First-principles data

monoclinic Br6InIr (space group C2, No. 5) by r²SCAN+rVV10 -> nearest neighbours (Ir–Br) 2.49 Å, nearest neighbours (In–Br) 2.68 Å